First-principles data

r2SCAN + spin-orbit coupling run on ZnSe [Fm-3m] (remark: The undoped crystal's own electrons and holes change the coefficient by 10 μV/K or more up to 10²¹ per cm³ at 300 K, up to 10²¹ at 600 K and up to 10²¹ at 900 K, and the second set's often at heavier doping and lower temperature too. Those values hang on the overlap, and on giving electrons and holes the same relaxation time. r2SCAN can close a real gap. HSE06 gives these bands no gap) finished: intrinsic carrier conc. (T = 300 K) = 6.1e+20 per cm³, intrinsic carrier conc. (T = 600 K) = 6.8e+20 per cm³, intrinsic carrier conc. (T = 900 K) = 7.7e+20 per cm³